Computed values

AgPbScS3 (Imm2); DFT (r2SCAN); calculated density 5.54 g/cc; ΔE vs. competing phases 80 meV/atom
NbScO2F4 (Amm2); r²SCAN+rVV10; calculated density 3.23 g/cc; cohesive energy per atom 6.15 eV per atom
Ga4Ni4Ca3 (I-43m); DFT (r2SCAN); magnetization M 0.00 μB/atom
InPt2Mg (Fm-3m); DFT (PBEsol); volume per atom 16.4 Å³/atom
Li3N2H3 (Pm); r²SCAN+rVV10; magnetization M 0.00 μB/atom
Mg6SbPN2 (P4/mmm), temperature: 300, carriers: holes, doping: 19; phonons at Γ and the response to a field (r²SCAN+rVV10); static dielectric constant ε_s (AMSET input) 33.9; effective PO phonon energy ħω_PO 40 meV
Ni4Be3Zn (P4/mmm); DFT (r2SCAN); calculated energy band gap 0.00 eV
NbMoSi4 (P4/mmm); r²SCAN+rVV10; magnetization M 0.00 μB/atom
KAsH2 (C2); DFT (PBEsol); volume per atom 20.1 Å³/atom
HfLiKTe3 (Cmcm); r²SCAN, harmonic; lowest zone-centre optical mode frequency calculated with r2SCAN (negative if imaginary) 29 1/cm; highest optical phonon frequency at the Gamma point calculated with r2SCAN without LO/TO splitting 388 1/cm; minimum r2SCAN phonon frequency at cell-doubling zone-boundary points (negative if imaginary) 16 1/cm; frequency of the leading phonon instability in r²SCAN (negative, 0 if no mode is unstable) 0 1/cm; ω_max (r2SCAN) 390 1/cm; r²SCAN mean phonon frequency 138 1/cm
KGe3TaO9 (P-6c2); GW (G₀W₀@r²SCAN); calculated energy band gap 6.56 eV
PaLuO4 (P4/mmm); r²SCAN, from the elastic constants; longitudinal elastic wave velocity of the polycrystalline aggregate 5.76 km s⁻¹; polycrystalline shear wave velocity v_s 3.03 km s⁻¹; Debye temperature θ_D calculated from elastic constants 424 K
TaBO4 (I41/amd); r²SCAN+rVV10; calculated energy band gap 4.08 eV
AlAuS2 (R-3m); hybrid DFT (HSE06); calculated smallest direct band-gap energy E_g,dir 3.01 eV
RbBr2F (P4/mmm); r²SCAN+rVV10; heat of formation -1.48 eV per atom
Nb2Be2O5 (R3m); DFT (r2SCAN); calculated density 5.13 g/cc; cohesive energy per atom 6.24 eV per atom; density of states at the Fermi level 0.248 per eV per atom